Si3C (P-3m1), As substituting for Si (next to 1 C), 16.7% As by LAK (remark: doubtful: it relaxed to a cell whose proportions differ from the given one's by over 8%) -> N(E) within ~0.4 eV of EF 0.290 states/eV per atom